Task: estimate the DFT-r2SCAN result for C3Co3Ti4Zr2 in C2/c.
Answer: electronic density of states at the Fermi level N(E_F) 0.51 per eV per atom

Task: estimate the DFT-r2SCAN result for InIr6Zr5 in Immm.
Answer: electronic density of states at the Fermi level N(E_F) 0.62 per eV per atom

Task: estimate the DFT-r2SCAN result for Sr2Ir3PdGa4 in P-4m2.
Answer: electronic density of states at the Fermi level N(E_F) 0.38 per eV per atom

Task: estimate the DFT-r2SCAN result for Ag2InS4Sr in I-42m.
Answer: electronic density of states at the Fermi level N(E_F) 0.26 per eV per atom

Task: estimate the r2SCAN+rVV10 result for CuMnSb2Se5 in Cmc21.
Answer: electronic density of states at the Fermi level N(E_F) 0.33 per eV per atom

Task: estimate the DFT-r2SCAN result for C3Ge3Mo2Nb4 in C2/c.
Answer: electronic density of states at the Fermi level N(E_F) 0.51 per eV per atom

Task: estimate the DFT-r2SCAN result for Ga4Pd in P-421c.
Answer: electronic density of states at the Fermi level N(E_F) 0.33 per eV per atom

Q: What does DFT-r2SCAN give for AsPd6Zn5 in Immm?
A: The electronic density of states at the Fermi level N(E_F) is 0.32 per eV per atom.

Task: estimate the DFT-r2SCAN result for Pd3Zn4 in R-3m.
Answer: electronic density of states at the Fermi level N(E_F) 0.39 per eV per atom

Task: estimate the DFT-r2SCAN result for KPb2 in P63/mmc.
Answer: electronic density of states at the Fermi level N(E_F) 0.39 per eV per atom

Task: estimate the DFT-r2SCAN result for β-W-type InNb3.
Answer: electronic density of states at the Fermi level N(E_F) 1.62 per eV per atom

Q: What does DFT-r2SCAN give for FePt12Rh3 in P4/mmm?
A: The electronic density of states at the Fermi level N(E_F) is 1.17 per eV per atom.

Task: estimate the r2SCAN+rVV10 result for PSnY2 in R-3m.
Answer: electronic density of states at the Fermi level N(E_F) 0.31 per eV per atom

Q: What does r2SCAN+rVV10 give for LaSbSc in P4/nmm?
A: The electronic density of states at the Fermi level N(E_F) is 0.56 per eV per atom.

Task: estimate the DFT-r2SCAN result for Sr3Pt3Ga8 in Immm.
Answer: electronic density of states at the Fermi level N(E_F) 0.23 per eV per atom

Task: estimate the DFT-r2SCAN result for Al7Mg3Pd4 in C2/m.
Answer: electronic density of states at the Fermi level N(E_F) 0.31 per eV per atom

Q: What does DFT-r2SCAN give for In3Ir2Sc3 in P-62m?
A: The electronic density of states at the Fermi level N(E_F) is 0.59 per eV per atom.

Q: What does DFT-r2SCAN give for In2Ti5Zn in I4/mmm?
A: The electronic density of states at the Fermi level N(E_F) is 0.90 per eV per atom.

Q: What does r2SCAN+rVV10 give for In2LaSnTe4 in P2/m?
A: The electronic density of states at the Fermi level N(E_F) is 0.51 per eV per atom.

Q: What does DFT-r2SCAN give for Ga2LaPd4 in P42/mnm?
A: The electronic density of states at the Fermi level N(E_F) is 0.40 per eV per atom.

Q: What does DFT-r2SCAN give for AuCu3-type Pb3Pu?
A: The electronic density of states at the Fermi level N(E_F) is 1.18 per eV per atom.

Task: estimate the r2SCAN+rVV10 result for BaBiAs in P21/m.
Answer: electronic density of states at the Fermi level N(E_F) 0.37 per eV per atom

Task: estimate the r2SCAN+rVV10 result for AsSnSr in P4/nmm.
Answer: electronic density of states at the Fermi level N(E_F) 0.29 per eV per atom

Q: What does DFT-r2SCAN give for Hf4Zr3 in P63/m?
A: The electronic density of states at the Fermi level N(E_F) is 0.71 per eV per atom.

Q: What does DFT-r2SCAN give for ScPt3In2 in Cmmm?
A: The electronic density of states at the Fermi level N(E_F) is 0.27 per eV per atom.

Task: estimate the DFT-r2SCAN result for PdPtZn4 in C2/m.
Answer: electronic density of states at the Fermi level N(E_F) 0.27 per eV per atom

Q: What does DFT-r2SCAN give for Al4GaW in P6322?
A: The electronic density of states at the Fermi level N(E_F) is 0.13 per eV per atom.

Task: estimate the DFT-r2SCAN result for AgCuMg2 in P4/mmm.
Answer: electronic density of states at the Fermi level N(E_F) 0.27 per eV per atom

Q: What does DFT-r2SCAN give for Ba2GeIrPt in P4/nmm?
A: The electronic density of states at the Fermi level N(E_F) is 0.29 per eV per atom.

Task: estimate the DFT-r2SCAN result for CoGaV6 in Pm-3.
Answer: electronic density of states at the Fermi level N(E_F) 1.19 per eV per atom

Q: What does DFT-r2SCAN give for Ca2Mg3Au9 in C222?
A: The electronic density of states at the Fermi level N(E_F) is 0.25 per eV per atom.

Task: estimate the r2SCAN+U result for FeO6SnSr2 in P4/mmm.
Answer: electronic density of states at the Fermi level N(E_F) 0.067 per eV per atom